crystal  space group  case  method  result
TiCoSi  P-62m  -1% [1-100] uniaxial strain  PBEsol  D(E) averaged from about 0.2 eV below to about 0.2 eV above EF 0.728 states/eV per atom
Nb2CN  P3m1  +3.6% [1-100] uniaxial strain  r2SCAN  D(E) averaged from about 0.2 eV below to about 0.2 eV above EF 0.581 states/eV per atom; average Fermi velocity 4.156 10⁵ m/s
TaPbSe2  P-6m2  at a pressure of 1 GPa  PBEsol  D(E) averaged from about 0.2 eV below to about 0.2 eV above EF 0.411 states/eV per atom; average Fermi velocity 5.011 10⁵ m/s; Drude ħω_p (rms average over x, y and z) 4.344 eV; free-carrier plasma energy in the ab plane 5.048 eV; Drude ħω_p (c-axis component) 2.374 eV; mean ρ0 × λ over crystal directions 18.29 10⁻¹⁶ Ω m²
fluorite-type CoSi2  Fm-3m  -  PBE  D(E) averaged from about 0.2 eV below to about 0.2 eV above EF 0.338 states/eV per atom; average Fermi velocity 7.591 10⁵ m/s